Calculated properties

1. Hf1 S6 Se2 Sn3, sheet: PET-OMat-S (machine-learned potential) (remark: doubtful: the cell and its end members may not have kept one structure) alloy formation energy referenced to the corresponding Sn2SeS3 and Hf2SeS3 sheets 27.40 meV per atom
2. Hf3 S6 Se2 Sn1, sheet: DFT (PBE) (remark: doubtful: the cell and its end members may not have kept one structure) alloy formation energy referenced to the corresponding Sn2SeS3 and Hf2SeS3 sheets 38.60 meV per atom